Computed values

crystal & system & theory & remark & harmonic wavenumber [cm-1] \\
\hline
(101)-oriented alpha-cristobalite SiO$_2$ with 4.9 Q3 Si-OH surface sites per nm² & band of the scissor of SiH2 bonded to Cl and O (one mode per cell) at the reacting site after the step O-SiMe3* + SiH2Cl2 → O-SiH2Cl* + SiMe3Cl (earlier: SiMe3(NMe2) binds at O-H and loses NMe2 as HNMe2), lateral cell size 1.6 nm² & rev-vdW-DF2 & such values missed their lab check in r2SCAN+rVV10; the product may have lower forms & 948 \\